DFT results

| Formula | System | Functional | Remark | Mo contribution to the conduction band minimum [%] | Conduction band edge spin splitting (minority minus majority) [eV] |
|---|---|---|---|---|---|
| Zn₂SnO₄ (P₄₁₂₂) with 12.5% of the Sn sites occupied by Mo (1.5×10²¹ cm⁻³) | neutral dopants arranged periodically, fixed undoped r2SCAN cell, without spin-orbit interaction | DFT (r2SCAN) | not checked against measurements | 1.6 | 0.017 |